DFT results

crystal & system & functional & remark & result \\
\hline
rutile TiO$_2$ with 1 Er_Ti and 1 H_i per 16-f.u. cell & space group P1, fully optimized lattice, most stable atomic arrangement found & r²SCAN+rVV10 & not checked against measurements; the rutile cell can't hold a distortion that may lower it & effective coordination number of Er 6; largest displacement of Er from its ideal site 0.05 Å; largest displacement of O from its ideal site 0.28 Å; mean bond length of H 0.980 Å; shortest bond of H 0.980 Å; effective coordination number of H 1 \\
antipolar orthorhombic (Pbca) Hf0.5Zr0.5O2 with Er on 6.25% of the cation sites and compensating vacancies on 1.56% of the O sites & clamped to the polar phase's (111) plane at +2% biaxial strain, in its own lowest orientation, one quasi-random Hf15Zr15Er2O63 cell & r²SCAN+rVV10 & - & effective coordination number of Er 6.4; mean bond length of Er 2.267 Å; effective coordination number of Hf 6.7; mean bond length of Hf 2.145 Å; effective coordination number of Zr 6.6; mean bond length of Zr 2.158 Å \\